First-principles data

Q: What does PBE give for the dimerized HO–Si(O)–Si(O)–SH surface under an applied strain of +0.5%?
A: The E$_{strain}$ + E$_{steric}$ is 1.69 eV per dimer and the IP is 5.03 eV.

Task: estimate the PBE result for NC–Si–S–Si–F dimers at +2% strain.
Answer: E$_{strain}$ + E$_{steric}$ 0.58 eV per dimer

Q: What does PBE give for the CH$_2$-bridged silicon dimer terminated by H$_2$N (left) and OH (right) at a strain of +1.5%?
A: The E$_{strain}$ + E$_{steric}$ is 0.28 eV per dimer.

Q: What does PBE give for the HSi–Si(CCH) dimer structure (ε = −0.5%)?
A: The E$_{strain}$ + E$_{steric}$ is 0.03 eV per dimer and the IP is 4.10 eV.